ωB97M-V//ωB97X-D3(BJ) gives the electron-attachment-induced cleavage of vapor-phase CHFClI into neutral CHFI and the atomic chlorine anion (remark: not checked against measurements) a thermochemical threshold energy at 0 K of -0.13 eV.

B2GP-PLYP-D3(BJ)//ωB97X-D3(BJ) predicts that the gas-phase ion-pair formation e⁻ + Zn(CH2SiMe3)Cl → Zn(CH2SiMe3)⁺ + Cl⁻ + e⁻ (remark: not checked against measurements) has a thermochemical threshold energy at 0 K of 7.98 eV.

CCSD(T)//ωB97X-D3(BJ) gives the gas-phase dissociative electron attachment e⁻ + SnFCl2 → SnFCl⁻ + Cl (remark: not checked against measurements) a thermochemical threshold energy at 0 K of 0.31 eV.

CCSD(T)//ωB97X-D3(BJ) predicts that the gas-phase ion-pair formation e⁻ + InMe3(PH3) → InMe2(PH3)⁺ + CH3⁻ + e⁻ (remark: not checked against measurements) has a thermochemical threshold energy at 0 K of 8.00 eV.

PBE0-D3(BJ)//ωB97X-D3(BJ) predicts that the gas-phase electron-impact dissociative ionization ICl3 + e⁻ → Cl⁺ + ICl2 + 2e⁻ (remark: not checked against measurements) has a thermochemical threshold energy at 0 K of 14.58 eV.

PBE0-D3(BJ)//ωB97X-D3(BJ) predicts that e + RhBr3 → Br + RhBr2+ + 2e (dissociative ionization, gas phase) (remark: not checked against measurements; a ground state's spin is unsure) has a thermochemical threshold energy at 0 K of 11.26 eV.

ωB97M-V//ωB97X-D3(BJ) predicts that the gas-phase dissociative electron attachment e⁻ + Ru(allyl)I(CO)3 → Ru(allyl)(CO)3⁻ + I (remark: not checked against measurements) has a thermochemical threshold energy at 0 K of 0.49 eV.

CCSD(T)//ωB97X-D3(BJ) predicts that the gas-phase DEA channel Rh(OH)3 + e⁻ → Rh(OH)2⁻ + OH (remark: not checked against measurements; some of this molecule's thresholds have a large triples correction) has a thermochemical threshold energy at 0 K of 0.77 eV.

ωB97M-V//ωB97X-D3(BJ) predicts that the gas-phase dissociative electron attachment e⁻ + Ni(CO)3(CNMe) → Ni(CO)2(CNMe)⁻ + CO (CNMe: methyl isocyanide) (remark: not checked against measurements) has a thermochemical threshold energy at 0 K of 0.55 eV.

ωB97M-V//ωB97X-D3(BJ) predicts that the gas-phase dissociative ionization e⁻ + AlCl(NMe3) → AlCl + NMe3⁺ + 2 e⁻ (remark: not checked against measurements) has a thermochemical threshold energy at 0 K of 8.31 eV.

ωB97M-V//ωB97X-D3(BJ) predicts that the gas-phase dissociative electron attachment e⁻ + Se(vinyl)Cl → SeCl + C2H3⁻ (remark: not checked against measurements) has a thermochemical threshold energy at 0 K of 2.30 eV.

B2GP-PLYP-D3(BJ)//ωB97X-D3(BJ) predicts that the gas-phase dissociative ionization e⁻ + Hf(OtBu)4 → Hf(OtBu)3⁺ + OtBu + 2 e⁻ (remark: not checked against measurements) has a thermochemical threshold energy at 0 K of 10.92 eV.

CCSD(T)//ωB97X-D3(BJ) predicts that dissociative electron attachment to gas-phase SO2Br2 yielding SOBr2⁻ + O (remark: not checked against measurements) has a thermochemical threshold energy at 0 K of 1.29 eV.

PBE0-D3(BJ)//ωB97X-D3(BJ) predicts that the gas-phase dissociative ionization e⁻ + Ru(acac)(CO) → Ru(acac) + CO⁺ + 2 e⁻ (acac: acetylacetonato) (remark: not checked against measurements; a ground state's spin is unsure) has a thermochemical threshold energy at 0 K of 16.64 eV.

PBE0-D3(BJ)//ωB97X-D3(BJ) gives SH⁻ formation via the gas-phase ion-pair process Sn(SH) + e → SH⁻ + Sn⁺ + e (remark: not checked against measurements) a thermochemical threshold energy at 0 K of 7.98 eV.

r²SCAN-D4//ωB97X-D3(BJ) gives the gas-phase dissociative ionization e⁻ + PF2Br → PFBr + F⁺ + 2 e⁻ (remark: not checked against measurements) a thermochemical threshold energy at 0 K of 22.68 eV.

r²SCAN-D4//ωB97X-D3(BJ) gives the OH⁻ + InF fragmentation channel in DEA to gaseous InF(OH) (remark: not checked against measurements) a thermochemical threshold energy at 0 K of 0.02 eV.

PBE0-D3(BJ)//ωB97X-D3(BJ) predicts that the gas-phase dissociative ionization e⁻ + GaF3(SMe2) → GaF2(SMe2)⁺ + F + 2 e⁻ (remark: not checked against measurements) has a thermochemical threshold energy at 0 K of 12.19 eV.

CCSD(T)//ωB97X-D3(BJ) predicts that e + Sb(OH)2 → OH + Sb(OH)+ + 2e (dissociative ionization, gas phase) (remark: not checked against measurements) has a thermochemical threshold energy at 0 K of 11.37 eV.

r²SCAN-D4//ωB97X-D3(BJ) gives dissociative electron attachment to gas-phase RhClBr2 yielding RhClBr⁻ + Br (remark: not checked against measurements; a ground state's spin is unsure) a thermochemical threshold energy at 0 K of -1.27 eV.

CCSD(T)//ωB97X-D3(BJ) predicts that the gas-phase dissociative electron attachment e⁻ + tBuCl → CH3CClCH3 + CH3⁻ (parent molecule: tert-butyl chloride) (remark: not checked against measurements) has a thermochemical threshold energy at 0 K of 3.67 eV.

ωB97M-V//ωB97X-D3(BJ) predicts that the gas-phase ion-pair formation e⁻ + Sn(SMe)4 → Sn(SMe)3⁺ + SMe⁻ + e⁻ (remark: not checked against measurements) has a thermochemical threshold energy at 0 K of 7.57 eV.

ωB97M-V//ωB97X-D3(BJ) predicts that the gas-phase ion-pair formation e⁻ + Ir(iPr-amd) → Ir⁻ + iPr-amd⁺ (rearranged) + e⁻ (iPr-amd: N,N'-diisopropylacetamidinato) (remark: not checked against measurements) has a thermochemical threshold energy at 0 K of 7.21 eV.

ωB97M-V//ωB97X-D3(BJ) gives the gas-phase dissociative electron attachment e⁻ + PH2(OiPr) → PH(OiPr) + H⁻ (remark: not checked against measurements) a thermochemical threshold energy at 0 K of 2.51 eV.

r²SCAN-D4//ωB97X-D3(BJ) gives the gas-phase dissociative electron attachment e⁻ + SiMeBr2 → SiBr2⁻ + CH3 (remark: not checked against measurements) a thermochemical threshold energy at 0 K of 0.54 eV.

ωB97M-V//ωB97X-D3(BJ) predicts that the gas-phase dissociative ionization e⁻ + ZrCpMe → ZrMe⁺ + Cp + 2 e⁻ (remark: not checked against measurements) has a thermochemical threshold energy at 0 K of 10.69 eV.

ωB97M-V//ωB97X-D3(BJ) predicts that the polar dissociation of an isolated WSF molecule to WS⁺ and F⁻ by electron impact (remark: not checked against measurements) has a thermochemical threshold energy at 0 K of 10.25 eV.

CCSD(T)//ωB97X-D3(BJ) predicts that the electron-attachment-induced cleavage of vapor-phase SiCl3 into neutral SiCl2 and the atomic chlorine anion (remark: not checked against measurements) has a thermochemical threshold energy at 0 K of -0.75 eV.

r²SCAN-D4//ωB97X-D3(BJ) predicts that the polar dissociation of an isolated CH3CF2 molecule to CH3CF⁺ and F⁻ by electron impact (parent molecule: 1,1-difluoroethyl radical) (remark: not checked against measurements) has a thermochemical threshold energy at 0 K of 10.29 eV.

r²SCAN-D4//ωB97X-D3(BJ) predicts that the gas-phase dissociative ionization e⁻ + SiCpCl2 → SiCl2 + Cp⁺ + 2 e⁻ (remark: not checked against measurements) has a thermochemical threshold energy at 0 K of 9.60 eV.

B2GP-PLYP-D3(BJ)//ωB97X-D3(BJ) predicts that e + ZnF(NH2) → NH2 + ZnF+ + 2e (dissociative ionization, gas phase) (remark: not checked against measurements) has a thermochemical threshold energy at 0 K of 12.91 eV.

r²SCAN-D4//ωB97X-D3(BJ) gives the gas-phase dissociative ionization e⁻ + Ir(CO)(CNMe) → Ir(CNMe) + CO⁺ + 2 e⁻ (CNMe: methyl isocyanide) (remark: not checked against measurements) a thermochemical threshold energy at 0 K of 16.37 eV.